First-principles data

[DFT-HSE06] SnGe13 [P1], antimony at the germanium position (site 12 of 13), site fraction 1/26 (remark: doubtful: it includes the strain energy of another functional's geometry): substitution energy E_sub = 0.97 eV
[DFT-r2SCAN] Zr5MnSb3 [P63/mcm], tungsten at the zirconium position (8-fold site), site fraction 1/20: density of states within about 0.4 eV of the Fermi energy = 0.663 states/eV per atom, spin polarization near EF = -9.76 %, M_tot per cell = 10.38 μB, highest spin magnetic moment among all atomic sites = 3.349 μB
[DFT-r2SCAN] Ti2Ta2Co [I4/mmm], neutral Co-on-Ta antisite, 25-atom cell (remark: doubtful: the average over energy may be far from the value at the Fermi level itself, and can even change the other way): density of states within about 0.4 eV of the Fermi energy = 0.906 states/eV per atom
[HSE12s] CsH2N [P21/m]: calculated Eg (direct) = 3.302 eV
[DFT-HSE06] Mn5ZnGa2 [I4/mmm], (100) surface, 5.6 Å film (remark: doubtful: it includes the strain energy of another functional's geometry): surface energy per unit area = 1.12 J/m2
[DFT-r2SCAN] BaZnGa [P63/mmc], neutral zinc-on-gallium antisite defect, vs. pure elements, 24 atoms/cell: formation energy E_f = 0.56 eV
[r2SCAN+rVV10] Sn6SiO8 [F-43m], manganese at the tin position, 16.7% Mn doping: M_tot per cell = 5 μB, highest spin magnetic moment among all atomic sites = 3.946 μB
[DFT-PBEsol] Ga6P5As [P31m]: calculated maximum gap around the Fermi energy = 1.149 eV, calculated E_LUMO − E_HOMO = 1.149 eV
[GW (G0W0 from r2SCAN)] Zn6SSe5 [Pmm2], iron at the zinc position (site 3 of 4), site fraction 1/24: calculated E_LUMO − E_HOMO = 1.139 eV
[DFT-HSE06] BaPd6Sb4 [P-6m2], neutral antimony-on-palladium antisite defect (11-fold site), vs. pure elements, 33 atoms/cell (remark: doubtful: it includes the strain energy of another functional's geometry): formation energy E_f = 1.87 eV
[DFT (LDA)] ZrNbSe2Te2 [P2/m], chlorine at the tellurium position, site fraction 1/8 (remark: doubtful: it includes the strain energy of another functional's geometry): substitution energy E_sub = -1.71 eV
[DFT (LDA)] Au3InSnBi [R3], neutral Bi interstitial, 24-atom cell, from the pure elements (remark: doubtful: it includes the strain energy of another functional's geometry): formation energy E_f = -0.27 eV
[DFT-HSE06] Hf2Sn2PtSe10, arsenic at the selenium position (site 3 of 10) in a sheet, 5% As doping (remark: doubtful): M_tot per cell = 1 μB
[MVS] TiAgIn [P63/mmc]: density of states within about 0.2 eV of the Fermi energy = 0.938 states/eV per atom
[DFT-HSE06] NbIr4Al5 [P4/mmm], (110) slab, 6.3 Å thick: work function φ = 4.85 eV
[DFT-r2SCAN] Co6BSn2 [Fm-3m] (remark: doubtful): magnetic moment per atom = 0.40 μ_B/atom
[DFT-PBEsol] Y3PTe2, (10-10)-oriented film, roughly 11 angstroms thick, using the ordered phase's crystallographic axes: density of states within about 0.2 eV of the Fermi energy = 0.594 states/eV per atom
[DFT (LDA)] IrNi5 [Amm2], (010) slab, 7.6 Å thick: density of states within about 0.2 eV of the Fermi energy = 1.881 states/eV per atom, spin polarization near EF = -47.10 %, highest spin magnetic moment among all atomic sites = 0.791 μB
[DFT-r2SCAN] Ag3SiTe4 [I-42m], arsenic at the silicon position, site fraction 1/5: density of states within about 0.4 eV of the Fermi energy = 0.484 states/eV per atom
[optB86b-vdW] Sc2Ag2C [R-3m] (remark: doubtful: it includes the strain energy of another functional's geometry): formation energy from the elements = -0.36 eV atom⁻¹
[DFT (LDA)] BaIr2Ga9 [P6/mmm], neutral barium-on-iridium antisite defect, vs. pure elements, 24 atoms/cell (remark: doubtful: it includes the strain energy of another functional's geometry): formation energy E_f = 8.19 eV
[WC] UW3N8 [Pm-3m] (remark: doubtful: it includes the strain energy of another functional's geometry): mixing enthalpy with respect to Fm-3m UN2 and Fm-3m WN2 = 48.64 meV atom⁻¹
[DFT-r2SCAN] Hf2TaRu [P4/mmm], zirconium at the hafnium position, site fraction 1/16: substitution energy E_sub = 0.13 eV
[DFT (LDA)] MgRh3In2 [P4/mmm]: density of states within about 0.4 eV of the Fermi energy = 0.301 states/eV per atom
[optB88-vdW] Ni3In [P63/mmc], V substituting for In, 25% V (remark: doubtful: the average over energy may be far from the value at the Fermi level itself, and can even change the other way): density of states within about 0.4 eV of the Fermi energy = 1.060 states/eV per atom
[DFT-PBEsol] Zr4Ti4Zn4GaSi3 [I222]: mean Si–neighbor distance (12 nearest neighbors) = 2.830 Å
[r2SCAN+SOC] Zr4AlC3 [P63/mmc], neutral carbon self-interstitial, vs. pure elements, 48 atoms/cell: formation energy E_f = 0.34 eV
[SevenNet-0 (machine-learned potential)] Y2CuGa [Fm-3m], (110) slab, 9.9 Å thick: surface energy per unit area = 0.80 J/m2
[DFT-PBEsol] Sc2Ir3Ga [P-3m1]: mean atomic volume = 15.3 A^3/atom
[DFT (LDA)] V2IrTe6 [C2/m]: magnetic moment per atom = 0.33 μ_B/atom
[DFT (LDA)] Ag2CuTiS4 [I-42m], vanadium at the titanium position, site fraction 1/4 (remark: doubtful: it includes the strain energy of another functional's geometry): substitution energy E_sub = 0.82 eV
[BEEF-vdW] Nb5As4 [I4/m], tantalum at the niobium position (12-fold site), site fraction 1/15: substitution energy E_sub = 0.10 eV